Calculated properties

Calculations on O at a vacancy trap on the Ta sublattice of tantalum(III) nitride (space group No. 189) (the lowest of the inequivalent Ta sites, O next to 3 Ta and 6 N) with r²SCAN yield a shortest O-Ta distance of 1.97 Å, a shortest O-N distance of 2.41 Å and a distance of O from the nearest ideal Ta site (a vacated one) of 1.93 Å.

With HSE06 on r2SCAN+rVV10 geometries, we obtain for polar orthorhombic Pca2₁ ZrO2 with Y on an Zr site paired with a vacant O site at the 180° domain wall on (010) (with the tetragonal pattern reversed and the polar layers in register, which is locally Pbca, charge +1, defect at (0, 0, 0) and (0.25, -0.25, 0.25) of the non-polar parent's cell, 3-fold O site, one defect per 54 Å² of wall) (remark: not checked against measurements; the defect's form is only metastable; uncorrected for its images' field, which can attract the wall) a binding energy to the wall (positive if they attract) of 0.020 eV and a size of its energy difference between the two domains of 0.001 eV.

Calculations on layer-ordered wurtzite AlN with Sc on 50% of cation sites, filling one basal plane after the next adjacent one (stress-free, Al24Sc24N48 cell, single domain) with HSE yield a piezoelectric constant e33 of 1.73 C/m², a piezoelectric constant e31 of -0.54 C/m², a piezoelectric constant e15 of -0.31 C/m² and a piezoelectric constant e31,f of a clamped film of -1.54 C/m².

With r²SCAN, we obtain for a nickel-site vacancy (V_Ni) in nickel disilicide (space group No. 225) (remark: not checked against measurements) an isotropic principal value of the elastic dipole (positive if it expands the crystal) of -5.6 eV.

Calculations on the complex formed by an interstitial fluorine atom and an interstitial hydrogen atom (F_i–H_i) in α-quartz silicon(IV) oxide (net spin 1 μB at charge +1 and 0 μB at charge 0, in a metastable form at charge +1) with HISS yield a mass-weighted displacement ΔQ between the charge states (+1/0) of 3.29 amu^½ Å and a largest displacement of an atom between the charge states (+1/0) of 0.26 Å.

With PBEsol + transition-state theory with r2SCAN vibrations, we obtain for the Ni vacancy on Ni/Si-terminated δ-Ni2Si(001) (ideal cut, lowest-energy termination) (remark: the same calculation in r2SCAN missed its lab check on pure metals' adatoms; a lower form of the defect may exist; this ideal face wouldn't be stable in equilibrium) a log10 of the defect's own diffusion coefficient in cm²/s at 300 °C (along [010]) of -9.8, a log10 of the surface mass-transport diffusivity δD in cm³/s at 100 °C (along [010], stoichiometric crystal) of -28.5, a log10 of the surface mass-transport diffusivity δD in cm³/s at 300 °C (along [010], stoichiometric crystal) of -22.3 and a log10 of the surface mass-transport diffusivity δD in cm³/s at 400 °C (along [010], stoichiometric crystal) of -20.6.

With r2SCAN ΔSCF on r2SCAN+rVV10 geometries, we obtain for a C atom (bonded to 3 H and Si; one of 3 alike) of intact adsorbed SiHMe3 on bare Cu(111) (coverage 1.14 per nm²) (remark: not checked against measurements; the hole is probably overscreened in this small cell) a core-level C 1s binding-energy shift (relative to C bonded to 3 H and Si in gaseous SiHMe3, after adding the adsorbate-free surface's work function) of -0.47 eV and a final-state (screening) part of the C 1s shift (relative to C bonded to 3 H and Si in gaseous SiHMe3, after adding the adsorbate-free surface's work function) of -1.56 eV.

Calculations on the aqueous conversion of [Co(H3SiO4)(H2O)5]²⁺ (octahedral, singlet, ligand bound by 1 O, protonated at O ×3) to [Co(H3SiO4)(H2O)5]²⁺ (octahedral, quintet, ligand bound by 1 O, protonated at O ×3) (ligand, in any protonation state: silicate) with PBE0-D3(BJ)/SMD//B3LYP-D4 with no outer waters (remark: not checked against measurements) yield a standard Gibbs energy change at 25 °C of -29.1 kJ/mol.

With r2SCAN+rVV10, we obtain for Ni_6 cluster on the clean m-HfO2(-111) surface (lowest heaped or upright form) a shortest Ni-Ni distance within the cluster of 2.23 Å, a shortest distance to a surface O atom of 1.91 Å, a net Bader charge on the cluster of 0.35 e, a net Hirshfeld spin moment on the cluster of 4.2 μB and an adhesion energy against the free cluster frozen in this shape (positive if bound) of 6.90 eV.

With r2SCAN+rVV10, we obtain for the 4-formula-unit SrTiO3 perovskite supercell with 1 Zn substituted for Sr (stress-free, space group Pm) (remark: not checked against measurements) a share of O in the valence band edge of 0.95 and a share of Ti in the conduction band edge of 0.97.

Calculations on an O atom (bonded to 2 Ga and 1 Zn; 3.44 Å from the defect) at interstitial H (charge +1; as a hydroxyl; nearest metals Zn at 2.5 Å, In at 2.7 Å, Zn at 2.8 Å, Ga at 3.0 Å and Zn at 3.0 Å) in amorphous In-Ga-Zn oxide (In:Ga:Zn = 1:3:2) with LAK on r2SCAN geometries (remark: such values missed their lab check; a learned potential made the glass) yield a quadrupole coupling C_Q of ¹⁷O of 3.91 MHz.

Calculations on an additional C atom in a-Ta36Si14N50 (in one cell, at the most stable site, with nearby atoms Si 1.78, Si 1.81, Ta 2.12, Ta 2.12 Å away) with r²SCAN (remark: a learned potential made the glass) yield a Bader charge of C of -2.33 e, a rough partial volume of C of 4.6 Å³ and a largest displacement of a host atom (one of Si) of 0.36 Å.

With r2SCAN on r2SCAN+rVV10 geometries, we obtain for N in place of O at the 180° domain wall on (100) in polar orthorhombic (Pca21) Hf0.5Zr0.5O2 (with the tetragonal pattern kept and the polar layers in register, cations ordered in planes that alternate along c, charge -1, defect at (0.25, 0.75, 0.25) of the non-polar parent's cell, 3-fold O site, one defect per 51 Å² of wall, wall moving with oxygen staying in its cation tetrahedron) (remark: not checked against measurements; depends on the cell's width) a barrier for the same area of wall without the defect of 0.292 eV.

With r²SCAN, we obtain for an O atom (bonded to 3 In and 1 Zn; 3.24 Å from the defect) at an O vacancy (charge 0; the missing O was bonded to 2 In and 2 Zn; nearest metals Zn at 1.7 Å, In at 1.8 Å, In at 2.0 Å, Zn at 2.4 Å and Zn at 3.1 Å) in amorphous oxide with a metal composition of In:Ga:Zn = 5:1:6 (remark: such values missed their lab check; a learned potential made the glass) a quadrupole coupling C_Q of ¹⁷O of -2.29 MHz and a field-gradient asymmetry η of 0.37.

With B2GP-PLYP-D3(BJ)//ωB97X-D3(BJ), we obtain for gaseous GeH2(SiH3) (name: dihydrido(silyl)germanium) (remark: not checked against measurements) a vertical ionization energy of 8.13 eV, an adiabatic ionization energy of 7.42 eV, a vertical electron affinity of 1.14 eV, an adiabatic electron affinity of 1.88 eV and an anion vertical detachment energy of 2.58 eV.

Calculations on the gas-phase ion-pair formation e⁻ + SnCl2(OMe) → SnCl2⁻ + OCH3⁺ (rearranged) + e⁻ with PBE0-D3(BJ)//ωB97X-D3(BJ) (remark: not checked against measurements) yield a thermochemical threshold energy at 0 K of 6.98 eV.

With r2SCAN-D4//ωB97X-D3(BJ), we obtain for the dissociative attachment of a free electron to SbFCl2 (gas phase, products SbCl2⁻ and F) (remark: not checked against measurements; a ground state's spin is unsure) a thermochemical threshold energy at 0 K of 2.90 eV.

In experiments on InP (F-43m), the defect level above the valence band is 0.7 eV (for Fe, single acceptor (0/-)) and the defect level below the conduction band is 0.66 eV (for Fe, deep acceptor, electrical transport). Calculations on an iron-for-indium substitution (Fe_In) in zinc blende indium monophosphide (space group No. 216) with r2SCAN+rVV10 with HSE06 band edges (remark: less sure for a partly filled d or f shell; this method missed its lab check) yield a transition level above valence band (0/-1) of 0.92 eV and a transition level below conduction band (0/-1) of 0.50 eV.

With PBEsol on rescaled r2SCAN geometries, we obtain for a freestanding 0.67 nm (110) film of elemental rhodium (space group No. 225) (5 atomic layers, with 9.8 Cl atoms/nm² adsorbed in an ordered layer on the top face) (remark: this method missed its lab check on elements' work functions) a work function (mean of the top and bottom faces) of 5.04 eV.

With scalar-relativistic ωB97M-V, we obtain for the isolated neutral Be–Se diatomic system (lowest electronic state found, head-on collision, by centre-of-mass energy) (remark: not checked against measurements) a distance of closest approach (at 1000 eV) of 0.3189 Å and a distance of closest approach (at 3000 eV) of 0.1903 Å.

With HSE06 on r2SCAN geometries, we obtain for a Ga atom (bonded to 4 O; to 5 O without the defect; 3.50 Å from the defect) at interstitial H (charge -1; as H on metal; nearest metals Zn at 1.6 Å, Ga at 1.8 Å, Ga at 2.7 Å, Ga at 3.4 Å and Ga at 3.4 Å) in amorphous In-Ga-Zn oxide (In:Ga:Zn = 1:4:1) (remark: such values missed their lab check; a learned potential made the glass; usually not the lowest form at this charge) a quadrupole coupling C_Q of ⁷¹Ga of -15.5 MHz.

With r²SCAN, we obtain for an interstitial O impurity at the (1 -4 0)/(-10 -2 7) asymmetric Σ51 boundary, 48.9°, in bcc Mo (site ranked 36 of 121 from the most stable by a learned potential, 0.81 solute atoms per nm²) a shortest O-Mo distance of 2.11 Å, a Bader charge of the O solute of -1.23 e and a Voronoi volume of the O solute of 11.8 Å³.

Calculations on the gas-phase dissociative electron attachment e⁻ + MnMe(CO)2 → MnMe(CO)⁻ + CO with CCSD(T)//ωB97X-D3(BJ) (remark: not checked against measurements) yield a thermochemical threshold energy at 0 K of -0.17 eV.

Calculations on gaseous InMe3(OMe2)⁻ (doublet, in loosely held pieces, anion of: (dimethyl ether)trimethylindium) with ωB97X-D3(BJ) (remark: the ion is at best metastable) yield a shortest In-C distance of 2.234 Å and a In-O distance of 4.805 Å.

With r2SCAN-D4//ωB97X-D3(BJ), we obtain for an intermediate of the gas-phase ligand exchange Al(CH3)2Cl + Zn(C2H5)2 → Al(C2H5)(CH3)2 + Zn(C2H5)Cl (singlet, with both the old and the new bonds) (remark: not checked against measurements) an enthalpy at 298 K relative to the separated reactants of -70.7 kJ/mol.

With transition-state theory on r2SCAN+rVV10, we obtain for (cyclopentadienyl)tris(dimethylamido)hafnium adsorbed on a full inhibitor layer of 1-hexyne (bound by BuCCH → C6H9* + ½ H2; 5.4 per nm²), less one molecule per cell, on bare W(110) surface (1.48 nm² cell) (remark: not checked against measurements; with estimated vibrations) a log10 of the rate constant of molecular desorption in s⁻¹ (150 °C) of 12.5.

With r2SCAN + T-matrix and Boltzmann transport, we obtain for a hydrogen-for-nitrogen substitution (H_N) in 2H-aluminium nitride (neutral, H relaxed off the site, like an interstitial beside a vacancy, 1e20 defects/cm³) (remark: this method missed its lab check) a lattice thermal conductivity at 300 K (perpendicular to c) of 135 W/(m K) and a lattice thermal conductivity at 300 K (along c) of 135 W/(m K).

Calculations on TiO2 in the rutile structure ((001) film strained 25% of the way to the lattice of IrO2, space group P42/mnm, the ideal rutile cell's axes a ≤ b) with DFT-LDA (remark: the same calculation in PBEsol on the r2SCAN+rVV10 structure missed its lab check) yield an optical permittivity along a of 7.50, an optical permittivity along b of 7.50 and an optical permittivity along c of 8.83.

With HSE06-D3(BJ)//r2SCAN+rVV10, we obtain for the reaction Cl* + H* → HCl(g) (recombinative desorption) at neighbouring atoms of two dimers in one row (Si-Cl and Si-H) on otherwise clean silicon (001)-2×1 surface with one germanium atom just beneath the site (2.36 nm² cell) (remark: not checked against measurements) a reaction energy (to the separated products) of 2.68 eV.

Calculations on t-phase Hf0.5Zr0.5O2 (P42/nmc) with 6.25% Gd (cation-site basis) and 1.56% compensating O vacancies (O-site basis) (clamped to the polar phase's (111) plane at 0% biaxial strain, in its own lowest orientation, one quasi-random Hf15Zr15Gd2O63 cell) with r2SCAN+rVV10 (remark: this method missed its lab check; the tetragonal cell is distorted, and is tetragonal only on average) yield a mean static permittivity (at fixed strain) of 35.4, a static permittivity normal to the film (at fixed strain, with its fourfold axis at about 55° to the film's normal) of 37.3, a lowest principal static permittivity (at fixed strain) of 23.1, a middle principal static permittivity (at fixed strain) of 35.5 and a highest principal static permittivity (at fixed strain) of 47.7.

With RPBE//rev-vdW-DF2, we obtain for the reaction Cu(acac)2* → Cu(acac)* + acac* on Al-terminated θ-CuAl2(001) (acac: acetylacetonate) (remark: this method puts whole depositions too far uphill; a bond is so stretched that an adsorbate may be little more than its pieces; the surface itself rearranges) a reaction energy (each species adsorbed separately) of -1.47 eV.

Calculations on gaseous CHCl (name: chloromethylene) with ωB97M-V//ωB97X-D3(BJ) yield a C 2p share of the extra electron's orbital in the relaxed anion of 86 %, a Cl 3p share of the extra electron's orbital in the relaxed anion of 12 % and a root-mean-square radius of the extra electron's orbital in the relaxed anion of 1.5 Å.